Calculated properties

compound & space group & system & method & remark & result \\
\hline
c-BN & - & defect pair of substitutional C on the B site and substitutional O on the N site, in the q = 0 charge state & r2SCAN meta-GGA & such values missed their lab check, which had only other elements & B 1s core-electron binding energy shift ΔCEBE referenced to defect-free bulk (initial-state model, mean of 3 atoms at a distance of 2.0 Å from the defect centre) 0.55 eV; B 1s core-electron binding energy shift ΔCEBE referenced to defect-free bulk (initial-state model, mean of 3 atoms at a distance of 3.2 Å from the defect centre) -0.20 eV \\
cubic BAs & F-43m & Zn on B's site, charge -1 & r2SCAN meta-GGA & such values missed their lab check, which had only other elements & B 1s core-electron binding energy shift ΔCEBE referenced to defect-free bulk (initial-state model, mean of 11 atoms at a distance of 3.4 Å from the defect centre) -0.43 eV \\